Calculated properties

wurtzite-phase AlN(0001) layer between two platinum (111) contacts held at the same potential, 8 cation planes thick, fcc Pt strained to fit the film, abrupt single-domain model, with 1/3 N removed and 1/3 O added for each outermost cation at its top interface, polarized toward the top interface
functional: PBEsol on r2SCAN+rVV10 geometries
remark: not checked against measurements; an electrode reconstructed; an electrode reconstructed in the reference capacitor; includes any change in the interface's reconstruction
energy change from the stoichiometric interface (relative to N2 and O2 at 0 K, uncorrected): -3.15 eV per N replaced